La2PTe (No. 160); PET-OMat-S (machine-learned potential) (remark: without LO-TO splitting); highest phonon wavenumber at q = 0 (without LO–TO splitting): 247 cm-1
Nb2W2S7Te (No. 156), antimony on the tungsten site (Sb_W) (site 2 of 2), substituted fraction x = 1/6; MS0 (remark: doubtful: it includes the strain energy of another functional's geometry); substitutional energy: 4.01 eV
Mg3Au2Ge4 (No. 12); MS1 (remark: doubtful); electronic DOS in a window of about ±0.4 eV centered on the Fermi energy: 0.304 states/eV per atom
ordered In0.5Al0.5Sb (No. 8), (010) slab, film thickness 5.6 Å; GGA-PBEsol (remark: doubtful); electronic DOS in a window of about ±0.2 eV centered on the Fermi energy: 0.385 states/eV per atom
SrPdZnGa (No. 160), neutral palladium-on-gallium antisite (Pd_Ga), periodic cell with 32 atoms; vdW-DF2; electronic DOS in a window of about ±0.4 eV centered on the Fermi energy: 0.480 states/eV per atom
InCuHfSeS2 (No. 11); HSE; calculated Eg: 1.18 eV
alpha-Sr2VO4, (100) slab, film thickness 5.7 Å; HSE; magnetic moment per atom: 0.14 μB/atom
Cs2MnI6 (No. 225); PBEsol+U+SOC; calculated Eg: 0.00 eV
TaNiGa (No. 187), (11-20) slab, film thickness 6.2 Å; r²SCAN; surface formation energy: 2.33 J m⁻²
CaAsSe3 (No. 1); RS-DDH; calculated largest gap near EF: 1.917 eV; calculated gap between the highest occupied and lowest unoccupied levels: 1.917 eV
WPd4 (No. 166), (10-11) slab, film thickness 7.1 Å; r²SCAN; work function Φ: 4.81 eV
SnNbVS6 (No. 156), phosphorus on the sulfur site (P_S) (site 5 of 6), 16.7% P substitution; GGA-PBEsol; electronic DOS in a window of about ±0.4 eV centered on the Fermi energy: 0.403 states/eV per atom; electron spin polarization in an energy window around EF: 47.56 %; net μ_spin per cell: 1.044 Bohr magnetons; maximum spin magnetic moment on a single atom: 1.064 Bohr magnetons
TiTaMo2 (P4mm), (110) surface, 4.4 Å film; mBEEF; electronic DOS in a window of about ±0.2 eV centered on the Fermi energy: 1.535 states/eV per atom
Sr3Mg2Al4 (No. 12), (010) slab, film thickness 9.6 Å; r²SCAN (remark: doubtful: it includes the strain energy of another functional's geometry); surface formation energy: 0.73 J m⁻²
Cr2Co3Ir3 (No. 69); MACE-MPA-0 (machine-learned potential); ΘD (elastic): 485.2 K
MnNi3Ga2 (No. 164), (11-20) slab, film thickness 8.1 Å; vdW-DF2 (remark: doubtful: it includes the strain energy of another functional's geometry); surface formation energy: 0.84 J m⁻²